Simulation summary

| Formula | Case | Method | Remark | ¹⁷O quadrupole coupling C_Q (eQV_zz/h) [MHz] |
|---|---|---|---|---|
| amorphous InGaZnO4 of low density (5.53 g/cm³) | O atom (bonded to 1 In, 1 Ga and 1 Zn; 3.42 Å from the defect) at interstitial H (charge -1; as a hydroxyl; nearest metals Zn at 2.4 Å, Ga at 2.5 Å, In at 2.5 Å, In at 2.8 Å and Ga at 3.2 Å) | HSE06 on r2SCAN geometries | such values missed their lab check; a learned potential made the glass; metals trap two of the electrons, and in HSE06 such forms are almost never as stable as charge +1; includes a lasting rearrangement of the glass | -5.08 |